Simulation summary

ωB97M-V/SMD//B3LYP-D4 gives the second transition state in the aqueous cleavage of the Si-Cl bond of Si(SiH3)3-Cl (a cluster model of silicon after a halogen's etch) by OH⁻ (4 further explicit waters, etchant at 1 mol/L, associative path; at this point: Si-Cl breaks and 2 H transfers) a Si-Cl Wiberg bond order (bond to the leaving group) of 0.23, an IAO atomic charge at the Si centre of 0.38 e and an IAO charge on the leaving Cl of -0.72 e.
ωB97M-V/SMD//B3LYP-D4 gives the second transition state in the aqueous cleavage of the Si-Cl bond of SiH(SiH3)2-Cl (a cluster model of silicon after a halogen's etch) by HF (3 further explicit waters, etchant at 1 mol/L, associative path; at this point: H transfer) a Si-Cl Wiberg bond order (bond to the leaving group) of 0.20, an IAO atomic charge at the Si centre of 0.65 e and an IAO charge on the leaving Cl of -0.68 e.